Calculated properties

MACE-MPA-0 (machine-learned potential) run on NbMoW5 (Cm) (remark: without LO-TO splitting) finished: highest optical phonon frequency at Γ = 239 1/cm